[r2SCAN+rVV10] SrTh2O2N2 (R-3m): energy of formation = -2.69 eV/atom
[r2SCAN+U] LiFeF₄ (Cm): energy of formation = -2.72 eV/atom
[r²SCAN] Lu₂MgCu₂Zn (Cmcm): energy of formation = -0.18 eV/atom
[r²SCAN] Mg4N2S (P2/m): energy of formation = -0.97 eV/atom
[r2SCAN+rVV10] Ta₅C₂PS₂ (P3m1): energy of formation = -0.94 eV/atom
[r²SCAN] BaPa₂O₆ (Fm3̄m): energy of formation = -3.69 eV/atom
[r²SCAN] ScReOs (Cmcm): energy of formation = -0.43 eV/atom
[r²SCAN] Mn₂VF₆ (P3̄1m): energy of formation = -2.90 eV/atom
[r2SCAN+rVV10] KNaLa2O4 (Pmma): energy of formation = -2.85 eV/atom
[r²SCAN] Eu₂O₂(CO₃) (Cmcm): energy of formation = -2.63 eV/atom
[r²SCAN] SrGe2 (Cmmm): energy of formation = -0.49 eV/atom
[r²SCAN] CuNi₂TeO₆ (P1): energy of formation = -1.04 eV/atom
[GGA-PBE] Ta₃Co (Pnma): energy of formation = -0.04 eV/atom
[HSEsol] Cs₂PdBr₅ (P4/mmm): energy of formation = -1.24 eV/atom
[rev-vdW-DF2] PbLuAuSe₃ (Cmc2₁): energy of formation = -0.91 eV/atom
[r²SCAN] PaN₂ (C2/m): energy of formation = -1.49 eV/atom
[GGA-PBE] MgCl₂ (P3̄m1): energy of formation = -1.91 eV/atom; vs experimental value: MgCl2 (R-3m): formation enthalpy -641.83 kJ/mol (298 K)
[r²SCAN] CsCrP₂S₇ (C2): energy of formation = -0.75 eV/atom
[r²SCAN] inverse Heusler Fe₂RhSi: energy of formation = -0.41 eV/atom
[r2SCAN+rVV10] Pd₃Si₄Br₂₂ (P1̄): energy of formation = -0.70 eV/atom
[r²SCAN] Rh₂TiAl (Fm3̄m): energy of formation = -1.06 eV/atom
[r²SCAN] NpVB₄ (Cmmm): energy of formation = -0.69 eV/atom
[r²SCAN] AgCuCl2 (R-3m): energy of formation = -0.54 eV/atom
[r²SCAN] KMn₂AsTe (I4mm): energy of formation = -0.77 eV/atom